First-principles data

Mg₂CdHgZn₂Te₆ (#3) ((001) plane strained biaxially by -1.2%) was studied in DFT-PBEsol, where its calculated Eg equals 0.4 eV.
Sn5Si3 (Pm) was studied in DFT (LDA), where its calculated Eg equals 0.0 eV.
Within MN12-SX, ordered AlP₀.₂₅As₀.₇₅ (#115) is found to have a calculated Eg of 2.1 eV.
Within M06-HF, magnesium tetraphosphide (#14) (under 5 GPa pressure) is found to have a calculated Eg of 5.0 eV.